First-principles data

CaMg2VF8 (space group #65) by r2SCAN+U → shear modulus 38.3 GPa, Young's modulus 101 GPa, Poisson ratio 0.32, density 3.24 g/cm³, hydrostatic bulk modulus 95.5 GPa, universal anisotropy index 2.9
KTl (space group Cmce) by r2SCAN → shear modulus 4.2 GPa, Young's modulus 11.3 GPa, Poisson ratio 0.34, density 5.04 g/cm³, hydrostatic bulk modulus 11.7 GPa, universal anisotropy index 8.2
Ag3SbS4 (space group #121) by r2SCAN → shear modulus 11.7 GPa, Young's modulus 32.8 GPa, Poisson ratio 0.40, density 4.91 g/cm³, hydrostatic bulk modulus 53.8 GPa, universal anisotropy index 1.1
Y3Fe7Co2 (space group #166) by r2SCAN → shear modulus 61.0 GPa, Young's modulus 155 GPa, Poisson ratio 0.27, density 6.88 g/cm³, hydrostatic bulk modulus 111 GPa, universal anisotropy index 0.07